Si(001)-2×1 with all other surface sites capped by H, band of the umbrella of GeH3 bonded to Si (mixed with the umbrella of GeH3 bonded to Ge; one mode per cell) at the reacting site after the step Ge2H6(g) → GeH3* + GeH3* (at neighbouring atoms of two dimers in one row (bare Si and bare Ge)), 2.4 nm² supercell by rev-vdW-DF2 (remark: the product may have lower forms) → ω_harm 754 cm⁻¹